Simulation summary

- Si, Y interstitial, charge 0, spin 3/2, about Td symmetry, nucleus: Si with 4 Si at 2.35 to 2.36 Å, 8.07 Å from the atom with the most spin, mean of 24 alike: PBEsol on HSE06 geometries (remark: the ground state is unsure; probably depends on the cell's size) net spin on the atom (in its Voronoi cell) 0.008 electrons
- 4H-CSi, H–O defect pair (H_i–O_C), 4H polytype, charge 0, spin 1/2, on the quasi-cubic site of C, about C1 symmetry, nucleus: Si with 1 H at 1.55 Å and 3 C at 1.86 to 1.90 Å, 3.29 Å from the atom with the most spin: DD-PBE0 on HSE06 geometries (remark: this charge is never the stable one) net spin on the atom (in its Voronoi cell) 0.111 electrons